First-principles data

With PET-OMAD-S (machine-learned potential), we obtain for the (100) surface plane of orthorhombic ScZr7 (space group Immm, no. 71) (7.8 Å thick film) a surface energy γ of 1.79 J m⁻².